Simulation summary

compound  space group  theory  volume [Å³/atom]
Li4AgCuSb2  R3m  PBE  17.2